Simulation summary

## MgO (space group Fm-3m), vacancy of Mg, charge -2, atom: O with 5 Mg at 1.98 to 2.05 Å, 2.2 Å from the defect
HSE06 ΔSCF on r2SCAN geometries results
remark: such values missed their lab check
core-level O 1s binding-energy shift (relative to the perfect crystal): -1.46 eV

## vanadium on W's site in free-standing monolayer 2H-WS2
dielectric-dependent range-separated hybrid r2SCAN results
most stable charge with Fermi level in mid gap: -1 e
highest stable charge: 1 e
lowest stable charge: -1 e

## aqueous-phase scission of the silicon–oxygen bond in Si(OH)F2-OSiH3 (a molecular model for SiO2) by the HF2⁻ ion, 3 added explicit waters, c(etchant) = 1 mol/L, along the associative path
LC-ωPBE-D3(BJ)/SMD//B3LYP-D4 results
remark: this method missed its lab check; the change with temperature is unreliable
log10 of the Eyring rate per bond in s⁻¹ (80 °C, 1 mol/L of etchant): 5.8

## bare W(110), reaction Mo(PhEt)2 → C16H19Mo* + H* (by C-H scission; Mo(PhEt)2 = bis(ethylbenzene)molybdenum) at a full inhibitor layer of ethanol (bound by EtOH → C2H5O* + ½ H2; 6.7 per nm²), less one molecule per cell,, 1.48 nm² cell, gas at 10 Pa
transition-state theory on optB88-vdW//r2SCAN+rVV10 results
remark: not checked against measurements; an unconfirmed saddle; the inhibitors move aside, over an unknown barrier; the reference layer relaxed to a lower form; with estimated vibrations
Arrhenius activation energy of the reaction from the adsorbed state (250 °C): 1.17 eV
log10 of the rate constant of the reaction from the adsorbed state in s⁻¹ (250 °C): 0.3
log10 of the reverse rate constant in s⁻¹ (250 °C): 3.6
log10 of the reaction probability per collision (250 °C): -12.9